## the reaction tmeda* → CH3N(CH3)CH2CHN(CH3)CH3* + H* on Ni-terminated δ-Ni2Si(100) (axes b < a < c), tmeda: tetramethylethylenediamine
r2SCAN+rVV10//rev-vdW-DF2 results
remark: the same calculation in rev-vdW-DF2 missed its lab check
activation energy from the adsorbed reactant: 1.16 eV
ETS relative to the gas-phase reactant: -1.65 eV

## scission of HCHO* into HCO* and H* on the (011) face of PtSi terminated by Si (axes b < a < c)
rev-vdW-DF2 results
remark: this method missed its lab check
activation energy from the adsorbed reactant: 1.41 eV
ETS relative to the gas-phase reactant: -0.60 eV

## reaction Al(CH3)2Cl* → Al(CH3)Cl* + CH3* on Al-terminated θ-CuAl2(001) precovered with 15.7 Al per nm², cell cross-section 1.46 nm^2
RPBE//rev-vdW-DF2 results
activation energy from the adsorbed reactant: 0.03 eV
ETS relative to the gas-phase reactant: -0.28 eV
TS energy shift, covered minus clean surface, gas-referenced: -0.15 eV

## the reaction RhH(PF3)4* → RhH(PF3)3* + PF3* on Si-terminated MnP-type RhSi(011) (axes b < a < c) precovered with 5.1 I per nm², 1.58 nm² cell
RPBE//rev-vdW-DF2 results
remark: the layer rearranges into a higher form than its reference, and a lower one may exist; the search may have missed a lower arrangement of the layer; the reactant is unbound in this method, so this means little
activation energy from the adsorbed reactant: 2.43 eV

## *BHI → *BH + *I over Mo(321)
r2SCAN+rVV10//rev-vdW-DF2 results
remark: the same calculation in rev-vdW-DF2 missed its lab check
activation energy from the adsorbed reactant: 0.02 eV

## the reaction HCN* → CH* + N* on Co/Si-terminated CoSi2(110)
rev-vdW-DF2 results
remark: this method missed its lab check
activation energy from the adsorbed reactant: 1.00 eV
ETS relative to the gas-phase reactant: -0.46 eV

## cyclo[C(C(C)(CH))CCC(CH3)(O)CHCH](ads) → cyclo[C(C(C)2)CCC(CH3)(O)CHCH](ads) + H(ads) on Ru(10-11)
r2SCAN+rVV10//rev-vdW-DF2 results
remark: the same calculation in rev-vdW-DF2 missed its lab check
activation energy from the adsorbed reactant: 0.94 eV

## reaction Ru(CH3C(O)CC(CH3)O)(acac)2* → Ru(acac)2* + CH3C(O)CC(CH3)O* on Al-terminated RuAl(100), acac: acetylacetonate
r2SCAN+rVV10//rev-vdW-DF2 results
remark: the same calculation in rev-vdW-DF2 missed its lab check; close to its periodic image, so may depend on the cell's size
activation energy from the adsorbed reactant: 0.95 eV

## the reaction SiBrCH3* → SiCH3* + Br* on Si-terminated Mo3Si(110)
RPBE//rev-vdW-DF2 results
activation energy from the adsorbed reactant: 0.21 eV

## *CHCHCHCHCHCHCHCH → *CHCHCHCHCHCHCCH + *H over Cu(111)
optB88-vdW//rev-vdW-DF2 results
remark: the same calculation in rev-vdW-DF2 missed its lab check
activation energy from the adsorbed reactant: 1.54 eV

## *BH2Cl → *BH2 + *Cl over Rh(211)
rev-vdW-DF2 results
remark: this method missed its lab check
activation energy from the adsorbed reactant: 0.24 eV
ETS relative to the gas-phase reactant: -2.28 eV

## ligand dissociation step Al(CH3CH(CH2)CH3)F_ads → AlF_ads + CH3CH(CH2)CH3_ads on the Al-terminated Al3Ta(110) slab
optB88-vdW//rev-vdW-DF2 results
remark: the same calculation in rev-vdW-DF2 missed its lab check; the saddle has no imaginary mode on a rigid slab
activation energy from the adsorbed reactant: 0.85 eV